Computed values

| Formula | Symmetry | Case | Theory | Result |
|---|---|---|---|---|
| Lu2Co15Ru2 | P63/mmc | - | PBEsol+DMFT at 600 K with a fixed double counting, paramagnetic | energy gap from paramagnetic DMFT 0.0 eV; effective mass enhancement from dynamical mean-field theory 2.00; DMFT-calculated electronic heat capacity coefficient per f.u. 237.1 mJ/(mol K²); maximum root-mean-square z component of the instantaneous local moment in DMFT 1.61 Bohr magnetons; largest long-lived local moment along one axis in paramagnetic DMFT 0.70 Bohr magnetons |
| hexagonal HfNbMn3Ga | P6_3mc, #186 | double counting: fixed, bands: r2scan, kelvin: 600 | r2SCAN+DMFT at 600 K with a fixed double counting, paramagnetic | energy gap from paramagnetic DMFT 0.0 eV; largest long-lived local moment along one axis in paramagnetic DMFT 1.01 Bohr magnetons; maximum root-mean-square z component of the instantaneous local moment in DMFT 2.28 Bohr magnetons |